We ran HISS on a near-interface C_O defect in a-Al$_{2}$O$_{3}$/In$_{2}$O$_{3}$(001) (bixbyite) (6.2 Å from interface 1, on the bixbyite In$_{2}$O$_{3}$ side) (remark: one site in one model; a metastable level in HSE06; a nearby site is lower; a lower state of another sort isn't counted; includes a wider rearrangement of the stack; an unsure charge correction; the same calculation in HSE06 missed its lab check) and found that its +4/+3 transition level above the VBM of bixbyite In$_{2}$O$_{3}$ is 3.11 eV.